First-principles data

formula & system & method & remark & ΔBE(In 3d) relative to the In mean in the defect-free film [eV] \\
\hline
amorphous In2O3 & In atom (neighbours O at 2.12, 2.12, 2.14, 2.17, 2.27 and 2.33 Å; nearest metal In at 3.10 Å), defect-free, quenched sample 5 & LAK ΔSCF on r2SCAN geometries & not checked against measurements; a learned potential made the glass & -0.11 \\